{"formula": "Cs2Au6Br(0001)", "sg": "No. 147", "xc": "r2SCAN+rVV10", "E_vac − EF [eV]": 4.2}